First-principles data

Nb-doped HfO2 (isolated dopant, Δμ(O) = −4.3 eV) by DFT-HSE06 => defect relaxation energy for the first captured electron 0.888 eV, optical ionization energy of the first trapped electron 2.95 eV, binding energy E_bind 0.000 eV